Computed values

Compound	Symmetry	Case	Method	Remark	Result
KLi2BiS4	I-42m	-	PBEsol	doubtful	relative permittivity ε_r (electronic contribution, averaged over directions) 6.059; orientationally averaged refractive index in the long-wavelength limit 2.462
Ti4AuAg	P4/mmm	-	PBEsol	-	bulk modulus B_0 136 GPa
Pd5Cd	Cmmm	-	PBEsol	-	bulk modulus B_0 180 GPa
Hf2CN4	P-3m1	under uniaxial strain of -1% in the [0001] direction	vdW-DF-cx	-	energy relative to the unstrained structure 1.090 meV per atom; uniaxial stress σ (positive in tension) -2.743 GPa
BaScAl	P4/nmm	-	r2SCAN	-	formation energy per atom -0.22 eV per atom
K2GaScO4	P2/m	-	PBEsol	doubtful	hole eff. mass (directional harmonic avg.) 1.028 m_0
Y2Pt2In	Immm	-	HISS	-	average volume per atom 21.9 A^3/atom
ZrTiCo6Al4	I4/mmm	-	PBEsol+DMFT	-	calculated band-gap energy 0.00 eV
SrCaNBr	P-3m1	-	LDA	-	elastic stiffness constant C13 33.66 GPa; elastic stiffness constant C33 115.5 GPa; elastic stiffness constant C44 35.62 GPa; Voigt-Reuss-Hill Poisson ratio ν_VRH 0.249; longitudinal sound speed in the polycrystalline material 5.107 km/s; transverse sound velocity v_t of the polycrystalline aggregate 2.954 km/s
Ta4TiVN6	P-6	-	r2SCAN	-	basal-plane resistivity due to electron-phonon scattering at 300 K 25.98 micro-ohm cm; c-axis ρ_e-ph at 300 K 21.57 micro-ohm cm; electron-phonon coupling parameter 0.275; electronic mean free path ℓ at 300 K 12.47 nm
W3TiN4	P3m1	-	PBEsol	-	formation energy per atom -0.52 eV per atom
Tl7InS4	P3m1	-	r2SCAN	-	hole eff. mass (directional harmonic avg.) 0.651 m_0; highest Γ-point phonon frequency of the simulation cell 220.7 cm-1; mixing energy relative to In2S and Tl2S in the P-3m1 structure -4.289 meV per atom